Simulation summary

Calculations on Sn vacancy in BeSnAsP (space group I212121) with r2SCAN with HSE06 band edges yield a spectral width of the emission at T = 300 K (e⁻ capture, initial q = +1) of 0.29 eV.

With HSE, we obtain for a Co interstitial in ceria (CeO2) (space group Fm-3m, No. 225) (remark: further charges may be stable) a spectral width of the emission at T = 300 K (e⁻ capture, initial q = +3) of 0.68 eV.

Calculations on N incorporated on the O sublattice in strontium metaborate (space group Pbcn, No. 60) (8d site (0.21, 0.35, 0.15)) with r2SCAN with HSE06 band edges yield a spectral width of the emission at T = 300 K (e⁻ capture, initial q = 0) of 0.94 eV.

Calculations on Fe incorporated on the Hf sublattice in Hf2N2S (space group P-3m1, No. 164) with r2SCAN with HSE06 band edges (remark: further charges may be stable) yield a spectral width of the emission at T = 300 K (e⁻ capture, initial q = 0) of 0.50 eV.